Simulation summary

harmonic transition-state theory on optB88-vdW//rev-vdW-DF2 run on reaction Ir(hfac)(CO)2* + H* → Ir(CO)2* + Hhfac* on Ir(111), Hhfac: hexafluoroacetylacetone (enol), hfac: hexafluoroacetylacetonate (remark: the same calculation in rev-vdW-DF2 missed its lab check on barriers; the saddle is only one stage's, and another may be higher; DFT didn't follow the whole path) finished: log10 k_fwd (s⁻¹ per site, unit coverages) at 200 °C = 2.4, log10 k_fwd (s⁻¹ per site, unit coverages) at 300 °C = 4.2, log10 k_fwd (s⁻¹ per site, unit coverages) at 400 °C = 5.5, base-10 logarithm of the per-site reverse rate constant in s⁻¹ at 300 °C and unit coverages = 5.9
harmonic transition-state theory on RPBE//rev-vdW-DF2 run on HfI2* + H* → HfI* + HI* on the Si-terminated HfSi(210) surface (b < c < a) (remark: the saddle is only one stage's, and another may be higher; DFT didn't follow the whole path) finished: log10 k_fwd (s⁻¹ per site, unit coverages) at 200 °C = -15.1, log10 k_fwd (s⁻¹ per site, unit coverages) at 300 °C = -10.2, log10 k_fwd (s⁻¹ per site, unit coverages) at 400 °C = -6.7, base-10 logarithm of the per-site reverse rate constant in s⁻¹ at 300 °C and unit coverages = 8.4
harmonic transition-state theory on r2SCAN+rVV10//rev-vdW-DF2 run on surface reaction Al(N(CH3)3)_ad → Al_ad + N(CH3)3_ad on the (0001) facet of Co (remark: the same calculation in rev-vdW-DF2 missed its lab check on barriers) finished: log10 kf(200 °C) in s⁻¹ = 2.7, log10 kf(300 °C) in s⁻¹ = 4.6, log10 kf(400 °C) in s⁻¹ = 5.9, base-10 logarithm of the per-site reverse rate constant in s⁻¹ at 300 °C and unit coverages = 8.2
harmonic transition-state theory on optB88-vdW//rev-vdW-DF2 run on CH3O(ads) → HCHO(ads) + H(ads) on Si-terminated IrSi(011) (axes b < a < c) (remark: the same calculation in rev-vdW-DF2 missed its lab check on barriers) finished: log10 kf(200 °C) in s⁻¹ = -2.3, log10 kf(300 °C) in s⁻¹ = 0.1, log10 kf(400 °C) in s⁻¹ = 1.8, base-10 logarithm of the per-site reverse rate constant in s⁻¹ at 300 °C and unit coverages = 4.8
harmonic transition-state theory on rev-vdW-DF2 run on cleavage of cyclo[CH(SiI3)CHCHCHCH]* into C5H5* and SiI3* on the Si-terminated (021) facet of C49-phase TiSi2 (cell edges a < c < b) (remark: this method missed its lab check on barriers) finished: log10 kf(200 °C) in s⁻¹ = 4.1, log10 kf(300 °C) in s⁻¹ = 5.9, log10 kf(400 °C) in s⁻¹ = 7.2, common logarithm of the reaction probability per molecule striking the surface from the gas at 300 °C = -2.4
harmonic transition-state theory on rev-vdW-DF2 run on the reaction SiCl2N(CH3)2* → SiClN(CH3)2* + Cl* on Ni/Si-terminated NiSi(111) (remark: this method missed its lab check on barriers) finished: log10 kf(200 °C) in s⁻¹ = 3.5, log10 kf(300 °C) in s⁻¹ = 5.1, log10 kf(400 °C) in s⁻¹ = 6.2
harmonic transition-state theory on RPBE//rev-vdW-DF2 run on surface reaction Al(CH3CH(CH2)CH3)2(ads) + CuCl(ads) → Al(CH3CH(CH2)CH3)2Cl(ads) + Cu(ads) on θ-CuAl2(001) with Al termination (remark: the saddle has no imaginary mode on a rigid slab; the surface itself rearranges) finished: log10 k_fwd (s⁻¹ per site, unit coverages) at 200 °C = 3.9, log10 k_fwd (s⁻¹ per site, unit coverages) at 300 °C = 5.3, log10 k_fwd (s⁻¹ per site, unit coverages) at 400 °C = 6.2
harmonic transition-state theory on optB88-vdW//rev-vdW-DF2 run on the reaction Al(CH3CH(CH2)CH3)(Cp)* → Al(Cp)* + CH3CH(CH2)CH3* on Al/Co-terminated CoAl(110) (remark: the same calculation in rev-vdW-DF2 missed its lab check on barriers; the program warned about an electronic state; a much lower path may exist) finished: log10 kf(200 °C) in s⁻¹ = -0.8, log10 kf(300 °C) in s⁻¹ = 1.8, log10 kf(400 °C) in s⁻¹ = 3.7
harmonic transition-state theory on r2SCAN+rVV10//rev-vdW-DF2 run on the reaction Ir(C2H4)2* → Ir(C2H4)* + C2H4* on Al/Ir-terminated IrAl(110) (remark: the same calculation in rev-vdW-DF2 missed its lab check on barriers) finished: log10 kf(200 °C) in s⁻¹ = 5.6, log10 kf(300 °C) in s⁻¹ = 6.9, log10 kf(400 °C) in s⁻¹ = 7.8, base-10 logarithm of the per-site reverse rate constant in s⁻¹ at 300 °C and unit coverages = 4.9
harmonic transition-state theory on r2SCAN+rVV10//rev-vdW-DF2 run on loss of one H atom from adsorbed HCOOH to the Ru(0001) surface, leaving HCOO* and H*, at a CO precoverage of 9.8 per nm², cell cross-section 1.02 nm^2 (remark: the same calculation in rev-vdW-DF2 missed its lab check on clean surfaces' barriers) finished: log10 kf(200 °C) in s⁻¹ = 6.0, log10 kf(300 °C) in s⁻¹ = 7.2, log10 kf(400 °C) in s⁻¹ = 8.0, base-10 logarithm of the per-site reverse rate constant in s⁻¹ at 300 °C and unit coverages = 2.0
harmonic transition-state theory on optB88-vdW//rev-vdW-DF2 run on CH2C* → CHC* + H* step on the Al-terminated γ-TiAl(110) slab (remark: the same calculation in rev-vdW-DF2 missed its lab check on barriers) finished: log10 kf(200 °C) in s⁻¹ = 6.5, log10 kf(300 °C) in s⁻¹ = 7.5, log10 kf(400 °C) in s⁻¹ = 8.2, base-10 logarithm of the per-site reverse rate constant in s⁻¹ at 300 °C and unit coverages = 3.2
harmonic transition-state theory on rev-vdW-DF2 run on reaction MoH2(EtCp)* → MoH2* + (EtCp)* on Mo(110) (remark: this method missed its lab check on barriers; a much lower path may exist; DFT didn't follow the whole path) finished: log10 kf(200 °C) in s⁻¹ = -1.6, log10 kf(300 °C) in s⁻¹ = 0.9, log10 kf(400 °C) in s⁻¹ = 2.7, base-10 logarithm of the per-site reverse rate constant in s⁻¹ at 300 °C and unit coverages = 1.1
harmonic transition-state theory on optB88-vdW//rev-vdW-DF2 run on dissociation of adsorbed SiHF into adsorbed SiH and F on Mo/Si-terminated tetragonal MoSi2(110) (remark: the same calculation in rev-vdW-DF2 missed its lab check on barriers) finished: log10 kf(200 °C) in s⁻¹ = 4.7, log10 kf(300 °C) in s⁻¹ = 6.2, log10 kf(400 °C) in s⁻¹ = 7.2, base-10 logarithm of the per-site reverse rate constant in s⁻¹ at 300 °C and unit coverages = 7.7
harmonic transition-state theory on r2SCAN+rVV10//rev-vdW-DF2 run on dissociation of adsorbed NbBr3 into NbBr2* and Br* on Si-terminated NbSi2(10-12) (remark: the same calculation in rev-vdW-DF2 missed its lab check on barriers; the surface itself rearranges) finished: log10 kf(200 °C) in s⁻¹ = 6.9, log10 kf(300 °C) in s⁻¹ = 7.9, log10 kf(400 °C) in s⁻¹ = 8.6, base-10 logarithm of the per-site reverse rate constant in s⁻¹ at 300 °C and unit coverages = 8.1
harmonic transition-state theory on RPBE//rev-vdW-DF2 run on dissociation of adsorbed HCO into adsorbed CO and H on Rh(111) finished: log10 kf(200 °C) in s⁻¹ = 10.2, log10 kf(300 °C) in s⁻¹ = 10.8, log10 kf(400 °C) in s⁻¹ = 11.2, base-10 logarithm of the per-site reverse rate constant in s⁻¹ at 300 °C and unit coverages = -0.7
harmonic transition-state theory on RPBE//rev-vdW-DF2 run on the reaction CH3N(CH2)CHCHN(CH3)CH3* → CH3N(CH2)CHCHN(CH2)CH3* + H* on Ni-terminated δ-Ni2Si(100) (axes b < a < c) finished: log10 kf(200 °C) in s⁻¹ = 5.7, log10 kf(300 °C) in s⁻¹ = 6.9, log10 kf(400 °C) in s⁻¹ = 7.8, base-10 logarithm of the per-site reverse rate constant in s⁻¹ at 300 °C and unit coverages = 8.4
harmonic transition-state theory on rev-vdW-DF2 run on fragmentation of adsorbed SiCl3OH into SiCl3 and OH adspecies on Si-terminated Mo5Si3(110) (remark: this method missed its lab check on barriers; the saddle is mainly another motion than the bond's breaking) finished: log10 kf(200 °C) in s⁻¹ = 4.4, log10 kf(300 °C) in s⁻¹ = 5.7, log10 kf(400 °C) in s⁻¹ = 6.6, base-10 logarithm of the per-site reverse rate constant in s⁻¹ at 300 °C and unit coverages = -0.1, common logarithm of the reaction probability per molecule striking the surface from the gas at 300 °C = -7.2
harmonic transition-state theory on rev-vdW-DF2 run on elementary step AlClI* → AlI* + Cl* at the Al/Ni-terminated (110) surface of NiAl (remark: this method missed its lab check on barriers) finished: log10 kf(200 °C) in s⁻¹ = 7.2, log10 kf(300 °C) in s⁻¹ = 8.1, log10 kf(400 °C) in s⁻¹ = 8.8, base-10 logarithm of the per-site reverse rate constant in s⁻¹ at 300 °C and unit coverages = 12.2
harmonic transition-state theory on RPBE//rev-vdW-DF2 run on the reaction BCl* + H* → HCl* + B* on W(110) (remark: the path may rise further; only an estimate, as no saddle converged) finished: log10 k_fwd (s⁻¹ per site, unit coverages) at 200 °C = -6.5, log10 k_fwd (s⁻¹ per site, unit coverages) at 300 °C = -2.8, log10 k_fwd (s⁻¹ per site, unit coverages) at 400 °C = -0.2
harmonic transition-state theory on RPBE//rev-vdW-DF2 run on the reaction Mo(HF)NF2* → MoNF2* + HF* on Mo/N-terminated β-Mo2N(001) finished: log10 kf(200 °C) in s⁻¹ = 10.8, log10 kf(300 °C) in s⁻¹ = 11.2, log10 kf(400 °C) in s⁻¹ = 11.5
harmonic transition-state theory on rev-vdW-DF2 run on reaction AlH(CH3)2Cl* + TaCl4* → Al(CH3)2Cl* + TaHCl4* on the Al-terminated Al3Ta(110) surface (remark: this method missed its lab check on barriers; the program warned about an electronic state; the barrier may be too low, as DFT didn't follow the whole path; a much lower path may exist) finished: log10 k_fwd (s⁻¹ per site, unit coverages) at 200 °C = -3.8, log10 k_fwd (s⁻¹ per site, unit coverages) at 300 °C = -1.1, log10 k_fwd (s⁻¹ per site, unit coverages) at 400 °C = 0.9
harmonic transition-state theory on rev-vdW-DF2 run on elementary step CH3CCHCCH3* → CH3CCHCCH2* + H* at the Co/Si-terminated (100) surface of CoSi (remark: this method missed its lab check on barriers) finished: log10 kf(200 °C) in s⁻¹ = 10.2, log10 kf(300 °C) in s⁻¹ = 10.8, log10 kf(400 °C) in s⁻¹ = 11.3, base-10 logarithm of the per-site reverse rate constant in s⁻¹ at 300 °C and unit coverages = 8.5
harmonic transition-state theory on rev-vdW-DF2 run on the reaction CH3CHC* → CH2CHC* + H* on Ni(111) (remark: this method missed its lab check on barriers) finished: log10 kf(200 °C) in s⁻¹ = 5.6, log10 kf(300 °C) in s⁻¹ = 6.8, log10 kf(400 °C) in s⁻¹ = 7.7, base-10 logarithm of the per-site reverse rate constant in s⁻¹ at 300 °C and unit coverages = 7.6
harmonic transition-state theory on RPBE//rev-vdW-DF2 run on dissociation of adsorbed SiH3F into SiH2F* and H* on Si-terminated NiSi2(111) finished: log10 kf(200 °C) in s⁻¹ = 3.3, log10 kf(300 °C) in s⁻¹ = 4.7, log10 kf(400 °C) in s⁻¹ = 5.8, base-10 logarithm of the per-site reverse rate constant in s⁻¹ at 300 °C and unit coverages = 0.4, common logarithm of the reaction probability per molecule striking the surface from the gas at 300 °C = -11.2
harmonic transition-state theory on rev-vdW-DF2 run on elementary step CCCC* → CCC* + C* on Al3Ti(110) with Al termination (remark: this method missed its lab check on barriers; the surface itself rearranges) finished: log10 kf(200 °C) in s⁻¹ = 6.8, log10 kf(300 °C) in s⁻¹ = 7.9, log10 kf(400 °C) in s⁻¹ = 8.7, base-10 logarithm of the per-site reverse rate constant in s⁻¹ at 300 °C and unit coverages = 2.4
harmonic transition-state theory on rev-vdW-DF2 run on cleavage of one Al–Cl bond in adsorbed Al(CH3CH(CH2)CH3)Cl2 to give adsorbed Al(CH3CH(CH2)CH3)Cl and Cl on Al-terminated RuAl(100) (remark: this method missed its lab check on barriers) finished: log10 kf(200 °C) in s⁻¹ = 7.6, log10 kf(300 °C) in s⁻¹ = 8.6, log10 kf(400 °C) in s⁻¹ = 9.3, base-10 logarithm of the per-site reverse rate constant in s⁻¹ at 300 °C and unit coverages = 12.0, common logarithm of the reaction probability per molecule striking the surface from the gas at 300 °C = 0.0
harmonic transition-state theory on r2SCAN+rVV10//rev-vdW-DF2 run on the reaction SiH2OH* → SiHOH* + H* on Ru/Si-terminated CsCl-type RuSi(110) (remark: the same calculation in rev-vdW-DF2 missed its lab check on barriers) finished: log10 kf(200 °C) in s⁻¹ = 7.7, log10 kf(300 °C) in s⁻¹ = 8.8, log10 kf(400 °C) in s⁻¹ = 9.5, base-10 logarithm of the per-site reverse rate constant in s⁻¹ at 300 °C and unit coverages = 9.4
harmonic transition-state theory on optB88-vdW//rev-vdW-DF2 run on dissociation of adsorbed SiH2N(CH3)2 into SiHN(CH3)2* and H* on Si-terminated Mo3Si(110) (remark: the same calculation in rev-vdW-DF2 missed its lab check on barriers) finished: log10 kf(200 °C) in s⁻¹ = 9.2, log10 kf(300 °C) in s⁻¹ = 10.0, log10 kf(400 °C) in s⁻¹ = 10.5
harmonic transition-state theory on RPBE//rev-vdW-DF2 run on the reaction Al(N(CH3)2)3F* → Al(N(CH3)2)3* + F* on Al/Rh-terminated RhAl(110) finished: log10 kf(200 °C) in s⁻¹ = 8.2, log10 kf(300 °C) in s⁻¹ = 9.2, log10 kf(400 °C) in s⁻¹ = 9.9, base-10 logarithm of the per-site reverse rate constant in s⁻¹ at 300 °C and unit coverages = 5.0
harmonic transition-state theory on optB88-vdW//rev-vdW-DF2 run on the reaction CH3CHCH* → CH2CHCH* + H* on Si-terminated PtSi(011) (axes b < a < c) (remark: the same calculation in rev-vdW-DF2 missed its lab check on barriers) finished: log10 kf(200 °C) in s⁻¹ = 4.1, log10 kf(300 °C) in s⁻¹ = 5.5, log10 kf(400 °C) in s⁻¹ = 6.4, base-10 logarithm of the per-site reverse rate constant in s⁻¹ at 300 °C and unit coverages = 0.6